| Crystal | Symmetry | Case | Functional | Remark | Result |
|---|---|---|---|---|---|
| AgZnAsO₄ | I4̄ | silver-on-zinc antisite defect | r²SCAN with HSE06 band edges | further charges may be stable | acceptor ionization energy (-/0) 1.38 eV; trap depth Ec − Et (-/0) 1.42 eV |
| Li₂ZnSnSe₄ | Pc | lithium-on-zinc antisite defect | DFT-HSE06 | - | trap level Et − Ev (-/+) 0.56 eV; trap depth Ec − Et (-/+) 2.02 eV |